{"compound": "gaseous TiI2", "system": "name: titanium diiodide", "method": "B2GP-PLYP-D3(BJ)//ωB97X-D3(BJ)", "remark": "not checked against measurements; a ground state's spin is unsure; probably a little low, as the bonds to iodine come out too short", "anion vertical detachment energy [eV]": 1.66}
{"compound": "gaseous CuCp(C2H4)", "system": "name: (cyclopentadienyl)(ethylene)copper", "method": "r²SCAN-D4//ωB97X-D3(BJ)", "remark": "not checked against measurements; the ion is at best metastable", "anion vertical detachment energy (the anion is rearranged) [eV]": 0.71}
{"compound": "gaseous RhCp(CO)", "system": "name: carbonyl(cyclopentadienyl)rhodium", "method": "CCSD(T)//ωB97X-D3(BJ)", "remark": "not checked against measurements", "anion vertical detachment energy [eV]": 1.97}
{"compound": "gaseous Ir(OMe)2", "system": "name: dimethoxoiridium", "method": "r²SCAN-D4//ωB97X-D3(BJ)", "remark": "not checked against measurements", "anion vertical detachment energy [eV]": 1.89}
{"compound": "gaseous Fe(allyl)", "system": "name: (allyl)iron", "method": "CCSD(T)//ωB97X-D3(BJ)", "remark": "not checked against measurements", "anion vertical detachment energy [eV]": 0.99}
{"compound": "gaseous VF4", "system": "name: vanadium tetrafluoride", "method": "B2GP-PLYP-D3(BJ)//ωB97X-D3(BJ)", "remark": "not checked against measurements", "anion vertical detachment energy [eV]": 3.92}
{"compound": "gaseous GeHMe2Cl", "system": "name: chlorodimethylgermane", "method": "B2GP-PLYP-D3(BJ)//ωB97X-D3(BJ)", "remark": "not checked against measurements; the ion is at best metastable", "anion vertical detachment energy [eV]": 2.04}
{"compound": "gaseous PtMe2(cod)", "system": "name: (1,5-cyclooctadiene)dimethylplatinum", "method": "ωB97M-V//ωB97X-D3(BJ)", "remark": "not checked against measurements; more diffuse functions might bind the anion more; the ion is at best metastable", "anion vertical detachment energy [eV]": 0.15}
{"compound": "gaseous NClBr2", "system": "name: dibromochloroamine", "method": "ωB97M-V//ωB97X-D3(BJ)", "remark": "not checked against measurements; spin-contaminated", "anion vertical detachment energy [eV]": 3.32}
{"compound": "gaseous ZnMe2(SMe2)", "system": "name: (dimethyl sulfide)dimethylzinc", "method": "ωB97M-V//ωB97X-D3(BJ)", "remark": "not checked against measurements; spin-contaminated; the ion is at best metastable", "anion vertical detachment energy (the anion is in loosely held pieces) [eV]": 3.54}
{"compound": "gaseous BCl3(NHMe2)", "system": "name: trichloro(dimethylamine)boron", "method": "B2GP-PLYP-D3(BJ)//ωB97X-D3(BJ)", "remark": "not checked against measurements; the ion is at best metastable", "anion vertical detachment energy (the anion is in loosely held pieces) [eV]": 1.93}
{"compound": "gaseous Mo(CO)5(PMe3)", "system": "name: pentacarbonyl(trimethylphosphine)molybdenum", "method": "B2GP-PLYP-D3(BJ)//ωB97X-D3(BJ)", "remark": "not checked against measurements; an electronic state is unsure; more diffuse functions might bind the anion more; the ion is at best metastable", "anion vertical detachment energy [eV]": -0.08}